Calculated properties

Q: What does rev-vdW-DF2 give for the band of the torsion of SeH bonded to Hf (one mode per cell) at the reacting site after the step O-HfCl3* + H2Se → O-HfCl2(SeH)* + HCl (earlier: HfCl4 binds at O-H and loses Cl as HCl) on α-cristobalite SiO₂(101) with a single-silanol density of 4.9 nm⁻² (1.6 nm² supercell) (remark: such values missed their lab check in r2SCAN+rVV10; the product may have lower forms; less sure, as it couples to atoms that were held)?
A: The wave number (harmonic) is 303 cm⁻¹.